Formula, Space group, Case, Method, Remark, Result
zinc on the aluminum site near the interface of a-Al₂O₃ on a-In₃GaZn₂O₈, -, "a-In₃GaZn₂O₈ side, 0.3 Å from interface 1, site with 5 O nearest neighbors", HISS, one site in one model; a metastable level in HSE06; involves a charge at which the stack's own anions bond to each other; not converged with the cell's size; the same calculation in HSE06 missed its lab check, thermodynamic charge-state transition energy (+1/0) measured from the valence band top of amorphous In₃GaZn₂O₈ 1.48 eV
N outdiffusion at Ir(211) (stepped surface), -, "N overlayer of areal density 9.6 nm⁻² (7 atoms per cell), most weakly held atom rising from its optimal site 2.15 to 4.3 Å beneath the surface to its optimal site no more than 2.15 Å beneath it, remainder left adsorbed", r2SCAN+rVV10 on rescaled rev-vdW-DF2 geometries, not checked against measurements, overall electronic energy barrier (w/o ZPVE) 1.44 eV
a shorted capacitor of polar (Pca21) Hf0.5Zr0.5O2 (111) between Ru(0001) electrodes, -, "6 cation planes thick, ordered alloy, hcp Ru strained to fit the film, single domain, polarization counted from cubic fluorite, with Ga in place of all the outermost cations and 1/2 O removed for each outermost cation at its top interface, polarized toward the top interface, at the interface that the polarization points toward", r2SCAN+rVV10, not checked against measurements; an interface reacted, areal number density of film O to electrode Ru contacts 8.8 per nm²; minimum distance between O in the film and Ru in the electrode 1.99 Å; average O(film)–Ru(electrode) contact distance 2.06 Å; areal number density of film Ga to electrode Ru contacts 24.3 per nm²; minimum distance between Ga in the film and Ru in the electrode 2.57 Å; average Ga(film)–Ru(electrode) contact distance 2.83 Å
a-In–Ga–Zn–O with cation ratio In:Ga:Zn = 1:1:2, -, "Ga atom (bonded to 4 O; 3.00 Å from the defect) at an O vacancy (charge +2; the missing O was bonded to 2 In, 1 Ga and 1 Zn; nearest metals In at 2.3 Å, Zn at 2.5 Å, Ga at 2.8 Å, In at 2.8 Å and Ga at 3.0 Å)", HSE06 on r2SCAN geometries, such values missed their lab check; a learned potential made the glass, ⁷¹Ga C_Q 13.8 MHz
gaseous RhF3, -, -, ωB97M-V//ωB97X-D3(BJ), -, ΔE(triplet → singlet) 29.6 kJ/mol
H interstitial in 1:1:1 (In:Ga:Mg) amorphous In-Ga-Mg oxide, -, "structure 1, 154 atoms per cell", HSE06 + transition-state theory with r2SCAN prefactors, "a learned potential made the glass; the activation energy is too high, to judge by measurements on In-Ga-Zn oxides; corrected for the glass's own relaxation", "log10 of the defect diffusion coefficient in cm²/s at 100 °C, with the Fermi level at the CBM and trapping at charge -1 -18.8; log10 of the defect diffusion coefficient in cm²/s at 200 °C, with the Fermi level at the CBM and trapping at charge -1 -14.9; log10 of the defect diffusion coefficient in cm²/s at 300 °C, with the Fermi level at the CBM and trapping at charge -1 -12.5; log10 of the defect diffusion coefficient in cm²/s at 400 °C, with the Fermi level at the CBM and trapping at charge -1 -10.8"
cubic BN, F-43m, "vacancy-mediated lanthanum diffusion on the boron sublattice, path: the lowest for long-range travel, charge -3", DFT-PBEsol, not checked against measurements, "lowest principal value of the migration dipole tensor, P_saddle − ⟨P_ground⟩ with the ground state averaged over its orientations (positive when it dilates the lattice) -18.5 eV; intermediate principal value of the saddle-point elastic dipole tensor relative to the orientation-averaged ground state (positive = expansive) 1.7 eV; largest principal value of the saddle-point elastic dipole tensor relative to the orientationally averaged ground-state dipole tensor (positive for lattice expansion) 19.0 eV"
a free-standing (0001) film of 6 cation layers cut from wurtzite (P63mc) AlN, -, "2×2 cell, with 1 × (F⁻ added on the positive face and H⁺ added on the negative face) per 33 Å² cell, faces named by its polarization as cut", r2SCAN+rVV10, "not checked against measurements; the film left that phase as it relaxed, and what it became depends on the search", interlayer relaxation between cation layers 1 and 2 relative to the bulk (numbered from the positive polar surface) -4.5 %; interlayer relaxation between cation layers 2 and 3 relative to the bulk (numbered from the positive polar surface) 10.2 %; interlayer relaxation between cation layers 3 and 4 relative to the bulk (numbered from the positive polar surface) -2.1 %; interlayer relaxation between cation layers 4 and 5 relative to the bulk (numbered from the positive polar surface) 9.1 %; interlayer relaxation between cation layers 5 and 6 relative to the bulk (numbered from the positive polar surface) -4.6 %
slab of Ge(111) whose top-layer atoms are each capped with one H, -, "etch step (*Ge)Ge(OH)3 + H2O(g) → *GeH + Ge(OH)4(g) (H2O breaking the last Ge-Ge back bond), in-plane cell area of 1.25 nm²", HSE06-D3(BJ)//r2SCAN+rVV10 with a ωB97M-V cluster correction, not checked against measurements, reactant adsorption energy (negative if bound) -0.47 eV; ΣE(isolated products) − ΣE(isolated reactants) 0.43 eV; reaction energy before product desorption (relative to isolated reactants) 0.12 eV; desorption energy of the gas-phase product 0.31 eV
cubic NiSi₂, Fm-3m, "vacancy-mediated migration of rhodium, substitutional on the Si site, paired with V_Si", RPBE on r2SCAN geometries, "not checked against measurements; a lower, disordered structure isn't counted; an upper bound; activation energies built on it missed their lab check", "3D migration barrier 1.26 eV; maximum saddle-point energy of the dopant-moving jumps, with the lowest dopant–vacancy pair as zero 0.28 eV"
"fourth transition state in the aqueous cleavage of the Zn-O bond of Zn(OH)(H2O)2-OZn(OH)(H2O)2 (a cluster model of an oxide of In, Ga, Zn or Sn, such as IGZO or ITO) by two HF", -, "3 further explicit waters, etchant at 1 mol/L, its parts already together, a path on which the metal first binds the new group; at this point: Zn-O breaks", ωB97M-V/SMD//B3LYP-D4, -, intrinsic atomic orbital (IAO) charge on the Zn center 1.57 e; charge of the departing O atom in the intrinsic atomic orbital basis -0.82 e
(-111) face of monoclinic-phase ZrO₂ hydroxylated to 2.3 terminal and 2.3 bridging OH nm⁻² with 2.3 coadsorbed H₂O nm⁻², -, "adsorbed product of the step O-H* + InMe3 → O-InMe2* + CH4, adsorbed at a surface density of 0.75 × 10¹⁴ per cm²", r2SCAN on r2SCAN+rVV10 geometries, the product may have lower forms, vacuum-level shift upon adsorption (vs. the adsorbate-free surface) -0.11 eV
sapphire (Al₂O₃), -, "aluminum interstitial, spin-polarized, total moment 0 μB at charge state -1 and 1 μB at charge state -2, not the lowest-energy structure but a metastable one at charge state -1", DFT-r2SCAN, a lower electronic state was found; such energies were too low in their lab check, vertical photoionization energy for electron emission from charge state -2 2.19 eV; vertical photoluminescence energy for hole capture at charge -2 4.96 eV
β-Si₃N₄(10-10) with surface densities of 4.5 nm⁻² for NH₂ and 4.5 nm⁻² for NH, -, "band of the antisymmetric N-H stretch of weakly hydrogen-bonded NH2 bonded to Si (one mode per cell) at the reacting site after the step N-H* + Hf(NMe2)4 → N-Hf(NMe2)3* + HNMe2, simulation cell of 1.3 nm²", DFT-PBEsol, the product may have lower forms, avg. bond length (stretching bonds) 1.029 Å
cubic diamond (C), -, "boron on a lattice site paired with magnesium on a lattice site, charge +1, spin 1, about C3v symmetry, nucleus: Mg with 1 B at 1.87 Å and 11 C at 1.92 to 2.57 Å, part of the defect, 1.92 Å from the atom with the most spin", DFT-HSE06, -, ²⁵Mg NQCC -1.31 MHz; quadrupole asymmetry parameter 0.00; N↑ − N↓ in the atom's Voronoi cell 0.116 electrons; local s-channel spin population (PAW-sphere projection) -0.015 electrons; p-projected spin magnetization within the atom's PAW sphere 0.065 electrons; d-projected spin magnetization within the atom's PAW sphere 0.039 electrons
"(Be, Sn) co-doped layered hexagonal GaN with 25% Be and 25% Sn on the cation sites, layers held flat", -, "0 GPa, Ga₂₄Be₁₂Sn₁₂N₄₈ quasirandom supercell, single configuration", DFT-PBEsol, not checked against measurements, energy relative to the wurtzite phase 342.6 meV per formula unit
orthorhombic ordered Mg₀.₅Zn₀.₅O, Pmc2₁, "silicon-on-zinc substitution, chemically ordered alloy", DFT-r2SCAN, -, "closest silicon–oxygen distance, charge state +2 1.66 Å; off-center distance of the Si dopant, charge state +2 0.01 Å"
Ru(0001) (clean surface), -, "C atom (bonded to 3 H and Si) of intact adsorbed SiMeCl3, adsorbed at a surface density of 0.99 × 10¹⁴ per cm²", r2SCAN+rVV10, "at best metastable, as a reacted form is lower", shortest C–H bond 1.09 Å; longest C–H bond length 1.10 Å; internuclear distance of the carbon-silicon bond 1.83 Å; height relative to the topmost heavy atom of the surface before adsorption 3.6 Å
polar Pca2₁ phase of HfO₂ with 6.25 cat.% Al and 6.25 cat.% Nb, -, "Hf₂₈Al₂Nb₂O₆₄ SQS supercell, one configuration, matched to the polar phase's (001) plane at +2% biaxial strain, own lowest-energy orientation", HSE06 on r2SCAN+rVV10 geometries, not checked against measurements, total energy referenced to the monoclinic film 75.3 meV per formula unit
"bare diamond(001) surface, 2×1 reconstructed", -, "neutral P atom on C's site, surface supercell of 1.01 nm²", r2SCAN+rVV10, "this method missed its lab check; a carrier lies partly on the slab's underside; its electronic state is in doubt; the reference's carrier lies at the surface, so it depends on that one's depth", "energy change on moving the atom from the ninth to the third layer, between dimer rows -2.56 eV; energy of the atom in the fourth layer between the dimer rows relative to the ninth layer -1.75 eV; E_seg(9→4), site below a dimer row, negative = favourable -0.06 eV; layer-9-to-layer-6 segregation energy, negative values favour segregation -0.42 eV"
"SiH2I2 adsorbed on Si0.5Ge0.5(100), with OH on each dimer's Si and H on its Ge, on alternate sides of the row", -, "coverage 0.82 per nm², intact", ωB97M-V//r2SCAN+rVV10, "not checked against measurements; one random arrangement of the alloy; at best metastable, as a reacted form is lower in r2SCAN+rVV10", adsorption energy E_ads (negative = exothermic) -0.61 eV
cubic O₃Y₂, -, "silicon-on-yttrium substitution paired with a zirconium-on-yttrium substitution, charge +1, spin 1/2, on the Y site with 6 O at a mean 2.28 Å and the Y site with 6 O at a mean 2.28 Å, about C1 symmetry, nucleus: O with 4 Y at 2.24 to 2.31 Å, 4.25 Å from the atom with the most spin", DD-PBE0 on HSE06 geometries, this charge is never the stable one, a_iso(¹⁷O) -11.2 MHz; ¹⁷O dipolar hyperfine coupling T (A∥ = a_iso + 2T) -2.35 MHz; ¹⁷O CQ -0.96 MHz; N↑ − N↓ in the atom's Voronoi cell 0.043 electrons
reaction TiCpCl* → Ti(Cp)* + Cl* on Si/Ti-terminated Ti5Si3(0001), -, -, harmonic transition-state theory on RPBE//rev-vdW-DF2, the program warned about an electronic state, "log10(kf/s⁻¹) at 200 °C 11.3; log10(kf/s⁻¹) at 300 °C 11.7; log10(kf/s⁻¹) at 400 °C 11.9; lg(k_rev/s⁻¹) at 300 °C, site-normalised, unit coverages 1.9"
rhombohedral AlLaO₃, R-3c, "fluorine-on-oxygen substitution paired with interstitial hydrogen, net charge 0 e", DFT-r2SCAN, such values missed their lab check, "initial-state ΔEB(O 1s) w.r.t. perfect crystal (one atom at r = 2.9 Å from defect center, higher-valued of 2 site types at this r) 0.00 eV; initial-state O 1s core-level binding energy shift relative to the pristine crystal for an atom 3.2 Å from the defect center -0.30 eV; initial-state O 1s core-level binding energy shift relative to the pristine crystal for an atom 5.3 Å from the defect center -0.19 eV"